DFT results

Within LDA (VWN), IrSi [Pm-3m] is found to have an average DOS within approximately ±0.2 eV of the Fermi level of 1.137 states/eV per atom and a ⟨vF⟩ of 3.473 10⁵ m/s.
Within PBE+D3(BJ), SbVSe4 [P-6m2] is found to have an average DOS within approximately ±0.2 eV of the Fermi level of 0.422 states/eV per atom, a DOS spin polarization near EF of -22.41 % and a max. atomic spin moment ms of 0.972 μ_B.
SnInAu6 [P4/mmm] was studied in LDA (VWN), where its average DOS within approximately ±0.2 eV of the Fermi level equals 0.339 states/eV per atom.
CoFeNbSi [F-43m] (+1.5% uniaxial strain along [110]) was studied in GGA-PBEsol, where its average DOS within approximately ±0.2 eV of the Fermi level equals 0.318 states/eV per atom, its ⟨vF⟩ equals 2.552 10⁵ m/s, its DOS spin polarization near EF equals 83.97 %, its max. atomic spin moment ms equals 1.090 μ_B, its E(ε) − E(0) equals 1.816 meV per atom and its σ (uniaxial, tension positive) equals 3.374 GPa.